Simulation summary

[r²SCAN] TiNb3C2As2 (space group P3m1): product of resistivity and electron mean free path along the least favourable axis = 19.9 ×10⁻¹⁶ Ω m²
[r²SCAN] V7Fe (space group I4/mmm): first-neighbor distance r(V–Fe) = 2.54 Å, nearest-neighbour V–V distance = 2.54 Å
[r²SCAN] Sr2Pd4CuSi3 (space group P-4m2): stiffness coefficient c11 = 148 GPa, stiffness coefficient c12 = 69.7 GPa, stiffness coefficient c13 = 92.7 GPa, stiffness coefficient c33 = 138 GPa, stiffness coefficient c44 = 41.5 GPa, stiffness coefficient c66 = 21.0 GPa
[HSE] HgIn4Se3 (space group Pmn21): theoretical lowest direct bandgap = 0.26 eV, theoretical SOC-corrected band gap = 0.16 eV, theoretical SOC-corrected minimum direct gap = 0.24 eV
[r²SCAN shifted to the HSE06 gap] KV2IO8 (space group C2/m): theoretical absorption threshold measured from the band-gap energy = 0.45 eV, threshold energy for direct absorption of 10 per micrometer = 2.99 eV, 589 nm absorption coefficient due to k-conserving transitions = 0.00 per μm, η_max of an ideal 0.5 μm thick solar cell (direct transitions only) = 4.2 %
[r²SCAN+U] MnCr2NbO8 (space group Cmmm): number of electrons in occupied 2p states per O atom = 4.9, occupied O 2p band centre relative to the VBM = -3.65 eV
[r²SCAN] YSc2Rh4Zn (space group R-3m): density of states at the Fermi energy = 0.27 per eV per atom
[r²SCAN] Mg4Cu2Ga5 (space group P2/m): stiffness coefficient c44 = 34.3 GPa, stiffness coefficient c55 = 38.1 GPa, stiffness coefficient c66 = 33.6 GPa, stiffness coefficient c15 = -9.3 GPa, stiffness coefficient c25 = 2.6 GPa, stiffness coefficient c35 = 5.0 GPa